{"compound": "Cs2Sn2O3", "space_group": "R-3m", "method": "r2SCAN", "magnetization M [μB/atom]": 0.0}
{"compound": "ZnCo2Hf", "space_group": "Fm-3m, cubic", "method": "r2SCAN", "magnetization M [μB/atom]": 0.0}
{"compound": "Lu3TbBr6", "space_group": "C2/m, monoclinic", "method": "r²SCAN+rVV10", "remark": "4f moments left out", "magnetization M [μB/atom]": 0.0}
{"compound": "Ba4Te3", "space_group": "I-43d, cubic", "method": "r²SCAN+rVV10", "magnetization M [μB/atom]": 0.3}